Calculated properties

(01-14) Hf3C2N surface in P-3m1, #164 by r²SCAN -> specific surface energy 1.79 J m⁻²
MoB2Te4 in P-6m2, (0001) surface by r2SCAN+rVV10 -> specific surface energy 0.17 J m⁻²
(210) Na4AgAu surface in P4/mcc, #124 by r²SCAN -> specific surface energy 0.41 J m⁻²
SiO(O2) in C2/c, (22-1) surface by r²SCAN -> specific surface energy 0.11 J m⁻²
(101) rutile MgF2 surface by r²SCAN -> specific surface energy 0.90 J m⁻²
(0001) LiIn5P4Te2 surface in R3m, #160 by r²SCAN -> specific surface energy 0.07 J m⁻²
(210) BeGeP2 surface in Pna21, #33 by r²SCAN (remark: may be polar) -> specific surface energy 1.06 J m⁻²
(21-31) Ru3OsSi4 surface in R3, #146 by r²SCAN (remark: may be polar) -> specific surface energy 2.52 J m⁻²
(160) Li5AgIn4Al2Te12 surface in C2, #5 by r²SCAN -> specific surface energy 0.37 J m⁻²
(011) Ga2OCl4 surface in P-1, #2 by r2SCAN+rVV10 -> specific surface energy 0.16 J m⁻²
AgGeSbSe3 in P21/c, (10-1) surface by r²SCAN -> specific surface energy 0.15 J m⁻²
(01-15) ordered LiTa0.5Nb0.5O3 surface in R3, #146 by r²SCAN -> specific surface energy 1.25 J m⁻²